monoclinic Ge2NbOF7 in Pc
functional: r2SCAN+rVV10
self-trapped hole (STH) binding energy: 1.35 eV
hole polaron level above the VBM: 3.02 eV

monoclinic GaAs3O9 in P2_1/c
functional: r²SCAN
self-trapped hole (STH) binding energy: 0.94 eV
hole polaron level above the VBM: 2.43 eV

scheelite-type BaWO4 in I4_1/a
functional: r2SCAN+rVV10
self-trapped hole (STH) binding energy: 0.69 eV
hole polaron level above the VBM: 2.12 eV

PbFCl-type SmOCl
functional: r²SCAN
self-trapped hole (STH) binding energy: 0.53 eV
hole polaron level above the VBM: 1.36 eV